1. zinc oxide, gallium-copper pair (Ga$_{\mathrm{Zn}}$–Cu$_{\mathrm{Zn}}$), charge +1, spin 1/2, about C1 symmetry, nucleus: O with 4 Zn at 1.97 to 1.98 Å, 4.97 Å from the atom with the most spin: r2SCAN on HSE06 geometries nuclear quadrupole coupling constant of ¹⁷O -0.50 MHz, ∫(ρ↑ − ρ↓) dV over the atom's Voronoi cell 0.006 electrons
2. hydroxylated monoclinic ZrO2(-111), with 4.5 bridging OH per nm², C atom (bonded to 2 H, C and Si) of intact adsorbed Si(nPr)(OMe)3, coverage 0.75 per nm²: HSE06 ΔSCF on r2SCAN+rVV10 geometries (remark: not checked against measurements; a bond of the surface opens) core-level C 1s binding-energy shift (relative to C bonded to 2 H, C and Si in gaseous Si(nPr)(OMe)3) -0.57 eV
3. an antiparallel bilayer of CdI2-type ZnCl2 on HfS2 in AbC AcB stacking, sites lettered from the bottom, anions in capitals, strained to a common lattice: rev-vdW-DF2 (remark: not checked against measurements) calculated electronic band gap 1.09 eV
4. ordered In$_{0.125}$Al$_{0.875}$N [Cm], gold-for-indium substitution, an ordered alloy: G0W0 from r2SCAN + r2SCAN relaxation energies (remark: spin-orbit coupling matters here, and is left out; less sure for a partly filled d or f shell; the host's gap may be too narrow; not converged with the cell's size; not checked against measurements) (-/2-) defect level above the top of the valence band 2.95 eV
5. Ga-Zn-O in the amorphous phase (Ga:Zn at. ratio 5:1), Ga atom (bonded to 4 O at 1.79 to 1.89 Å) (the lower in coupling of 2 such), defect-free, quenched sample 8: r2SCAN with semicore states (remark: such values missed their lab check; a learned potential made the glass; the sign means little, as η is near 1) ⁷¹Ga QCC (C_Q) -21.3 MHz
6. TaN [Fm-3m], cleavage on the (110) plane, a cut that shares one atomic plane's atoms between the two sides, with N outermost on one side and Ta on the other, reconstructed in a cell of 3.11 × 8.79 Å: RPBE on rescaled r2SCAN geometries (remark: not checked against measurements; in r2SCAN the structure is unstable, or nearly so, even before it's strained; may depend on the slab's thickness; the clean faces are a reconstruction, which may need heat to form; the slab may have begun to change phase, so it may depend on the thickness; the slab has begun to turn into another phase) ideal work of separation to form two relaxed surfaces in the most favorable configuration found with r2SCAN 1.147 J/m^2
7. a-In–Ga–Zn–O with cation ratio In:Ga:Zn = 5:1:6, Zn atom (bonded to 5 O; to 4 O without the defect; 3.49 Å from the defect) at an O vacancy holding one H (charge -1; as H on metal; the missing O was bonded to 1 In, 1 Ga and 2 Zn; nearest metals Ga at 1.5 Å, Zn at 1.9 Å, In at 2.0 Å, Zn at 2.7 Å and Zn at 2.8 Å): r2SCAN (remark: not checked against measurements; a learned potential made the glass; it may ionize in a larger cell; metals trap two of the electrons, and in HSE06 such forms are almost never as stable as charge +1; without the cell's charged background, about 0.2 eV higher per unit of positive charge; with the core hole its sign may differ) initial-state contribution to the Zn 1s binding energy shift from the average over Zn atoms in the defect-free film -0.30 eV, initial-state Zn 1s core-level binding energy shift relative to the same atom in the defect-free structure -0.30 eV
8. silicon carbide [P6$_{3}$mc], Si-site B at an a-type TED, 4H polytype, Burgers vector 1/3⟨11-20⟩, line along [0001], glide plane (1-100), lowest core structure found, one defect per 10.1 Å of line: r2SCAN B nearest-neighbour distance at the dislocation core (q = -1) 1.51 Å, Löwdin atomic charge of B at the dislocation core (defect charge state -1) 0.08 e, separation between the most favourable binding site and the centre of the dislocation core in charge state -1 2.5 Å, excess Voronoi volume, in the undecorated dislocation core, of the lowest-energy site for defect charge -1 14.7 %
9. reaction cyclo[C(CH3)CH2CH2CHCH]* → MeCpH* + H* on Al-terminated D023-ZrAl3(110), MeCpH: 1-methylcyclopentadiene: harmonic transition-state theory on r2SCAN+rVV10//rev-vdW-DF2 (remark: the same calculation in rev-vdW-DF2 missed its lab check on barriers) log10 of the rate constant of the forward reaction in s⁻¹ at 200 °C 1.6, log10 of the rate constant of the forward reaction in s⁻¹ at 300 °C 3.7, log10 of the rate constant of the forward reaction in s⁻¹ at 400 °C 5.1, lg(k$_{rev}$/s⁻¹) at 300 °C, site-normalised, unit coverages 6.2
10. osmium [P6$_{3}$/mmc], Ge solute atom at an Os lattice site near the I2 SF on (0001): r2SCAN (remark: not checked against measurements; the reference site may not be converged) E$_{seg}$ at the site nearest the fault plane, negative for binding -0.665 eV
11. a-In–Ga–Zn–O with cation ratio In:Ga:Zn = 2:1:3, Zn atom (bonded to 4 O; 2.25 Å from the defect) at two interstitial H from a split H2 (charge 0; as one H on metal and a hydroxyl; the metals nearest to either H are Zn at 1.7 Å, Zn at 1.8 Å, Zn at 2.2 Å, In at 2.6 Å and In at 2.8 Å): HSE06 on r2SCAN geometries (remark: such values missed their lab check; a learned potential made the glass) QCC C_Q for Zn-67 14.8 MHz
12. thermal ALD of HfN on Hf/N-terminated HfN(100) from Hf(N(CH3)2)4, then NH3, then H2, doses: 10 Pa for 2 s then 100 Pa for 10 s then 100 Pa for 10 s, with 5 s purges: a mean-field microkinetic model on RPBE//rev-vdW-DF2 (worse than guessing on published processes) (remark: this model missed its lab check; the model lacks some of a nitride's states, so a lack of growth may be false; growth from the precursor alone may be false; the model has no sink for the precursor's carbon, so any that stays limits growth; no growth of HfN; that may be false, as this functional puts deposition too far uphill) net areal density of Hf atoms added per cycle at 100 °C 0.00 atoms/nm², net areal density of N atoms added per cycle at 100 °C 0.00 atoms/nm², net areal density of Hf atoms added per cycle at 200 °C 0.00 atoms/nm², net areal density of N atoms added per cycle at 200 °C 0.00 atoms/nm², net areal density of Hf atoms added per cycle at 300 °C 0.00 atoms/nm², net areal density of N atoms added per cycle at 300 °C 0.00 atoms/nm²
13. a-In–Ga–Zn–O with cation ratio In:Ga:Zn = 1:2:1, Ga atom (bonded to 4 O and 1 H; to 4 O without the defect; 1.80 Å from the defect) at an O vacancy holding one H (charge -1; as H on metal; the missing O was bonded to 1 In and 2 Ga; nearest metals Ga at 1.9 Å, Ga at 1.9 Å, Zn at 3.0 Å, Ga at 3.1 Å and Ga at 3.2 Å): r2SCAN (remark: not checked against measurements; a learned potential made the glass; it may ionize in a larger cell; metals trap two of the electrons, and in HSE06 such forms are almost never as stable as charge +1; includes a lasting rearrangement of the glass; without the cell's charged background, about 0.2 eV higher per unit of positive charge; with the core hole its sign may differ) initial-state contribution to the Ga 1s binding energy shift from the average over Ga atoms in the defect-free film -0.01 eV, initial-state Ga 1s core-level binding energy shift relative to the same atom in the defect-free structure 0.04 eV
14. PH$_{3}$ on clean sphalerite-structure ZnS(110), coverage 0.82 per nm², intact: r2SCAN+rVV10 E$_{def}$(surface) 0.22 eV, deformation energy of the adsorbate 0.08 eV, adsorbate-surface interaction energy E$_{int}$ at the adsorbed geometry -1.11 eV, nonlocal correlation contribution to the adsorption energy (dispersion) -0.16 eV, ΔZPE of adsorption 0.08 eV, maximum harmonic frequency of the adsorbate 2477 1/cm
15. 2×1-reconstructed clean Ge(001), reaction SiH4(g) → SiH3* + H* (dissociative adsorption; SiH3 goes to the Ge atom and H to the B atom) at the two atoms of one dimer (bare Ge and bare B), 2.56 nm² cell: r2SCAN+rVV10 (remark: not checked against measurements) reaction energy from separated reactants to product -1.73 eV
16. low-cristobalite SiO$_{2}$(101) (single-silanol coverage: 4.9 nm⁻²), band of the Mo-O stretch of O bonded to Mo and Si (mixed with the Si-O stretch of O bonded to Mo and Si; one mode per cell) at the reacting site after the step O-MoCl4* + AlMe3 → O-MoMeCl3* + AlMe2Cl (earlier: MoCl5 binds at O-H and loses Cl as HCl), 1.6 nm² cell: PBEsol (remark: such values missed their lab check in r2SCAN+rVV10; the product may have lower forms) harmonic vibrational wavenumber ν̃ 972 1/cm
17. (10$\bar{1}$0)-oriented AlN whose outermost Al atoms each carry one NH$_{2}$ and whose outermost N atoms each carry one H, surface N atom (bonded to 2 H and Al, and to Zn of the adsorbate; donating an H bond to N; level with the adsorbate-free surface's top heavy atom) beside the adsorbed product of the step N-H* + ZnEt2 → N-ZnEt* + C2H6, coverage 1.08 per nm²: r2SCAN on r2SCAN+rVV10 geometries (remark: the product may have lower forms) ground-state q$_{Bader}$(N) -1.61 e, Bader charge on N in the core-hole state, including the charge of the hole -1.40 e
18. aqueous cleavage of the Si-O bond of Si(OH)-O at a corner of the cube Si8O12, whose other corners bear H (a cluster model of SiO2) by water (helped by H3PO4), 3 further explicit waters, etchant at 1 mol/L, an alternative to the lowest path found, direct path with no adduct: ωB97M-V/SMD//B3LYP-D4 (remark: this method missed its lab check) Gibbs free energy barrier at 25 °C (largest rise from the reactants or any preceding minimum) 97.1 kJ/mol
19. amorphous Si4O5N2, reaction Si-N + HBr → Si-Br + H-N of one molecule with one Si-N bond, at one 1.75 Å bond picked for a low product, with the attacked Si bonded to 2 O and 2 N, and the leaving N to 3 Si at angles of 88° and 137° to the bond, in the product: r2SCAN+rVV10 (remark: a learned potential made the glass) net Bader charge of the silicon atom under attack 3.07 e, AIM charge on the departing nitrogen atom -2.00 e, Bader charge q of the Br from the incoming molecule -0.68 e, Bader charge q(H) of the transferred atom 0.46 e
20. the aqueous cleavage of the Ge-N bond of GeF3-NH2 (a cluster model of the oxidised surface of a nitride of Ge) by HCl, 3 further explicit waters, etchant at 1 mol/L, its parts already together, associative path: r2SCAN-D4/SMD//B3LYP-D4 (remark: this method missed its lab check; no saddle was found, so a constrained structure stands in for it) first transition-state free energy referenced to the reactants at infinite separation (germanium–chlorine bond formation, 25 °C) 29.7 kJ/mol
21. Sn on Au sites at the Σ9 (221)[1$\bar{1}$0] STGB in fcc Au, one Sn atom per 0.51 nm² of boundary, pulled along its normal at 0 K with the lateral lattice held, 76-site bicrystal 5.8 Å across at its narrowest with boundaries 13 Å apart, strain counted from the clean bicrystal's length: r2SCAN interatomic distance of the Au-Au pair the load elongates most, at 0% strain 2.89 Å, largest void radius r$_{void}$ to the nearest atomic center at ε = 0% 2.2 Å
22. In-Zn-O in the amorphous phase (In:Zn at. ratio 2:1), Zn atom (bonded to 4 O at 1.92 to 1.98 Å), defect-free, quenched sample 6: LAK on r2SCAN geometries (remark: such values missed their lab check; a learned potential made the glass) QCC C_Q for Zn-67 -13.1 MHz
23. amorphous In-Zn oxide (In:Zn = 1:3), In atom (neighbours O at 2.11, 2.12, 2.13, 2.17 and 2.23 Å; nearest metal In at 3.15 Å; 3.25 Å from the defect) at interstitial H (charge +1; as a hydroxyl; nearest metals Zn at 2.3 Å, Zn at 2.4 Å, In at 2.7 Å, Zn at 2.9 Å and Zn at 3.2 Å): HSE06 ΔSCF on r2SCAN geometries (remark: not checked against measurements; a learned potential made the glass; includes a lasting rearrangement of the glass; without the cell's charged background, about 0.2 eV higher per unit of positive charge) In 3d core-level shift (CLS) from the mean In binding energy in the pristine film 0.03 eV
24. (0001)-oriented α-Al$_{2}$O$_{3}$ with a hydroxylated surface (15.3 bridging OH sites/nm²), band of the bend of OH bonded to two Al (mixed with the Al-O stretch of OH bonded to two Al; the 3rd highest in wavenumber of 4 such; 2 modes per cell) at the reacting site after the step O-H* + Hf(MeCp)2Me(OMe) → O-Hf(MeCp)2(OMe)* + CH4, 1.4 nm² cell: r2SCAN+rVV10 (remark: such values missed their lab check in r2SCAN+rVV10; the product may have lower forms; less sure, as it couples to atoms that were held) intensity-weighted mean harmonic frequency 681 1/cm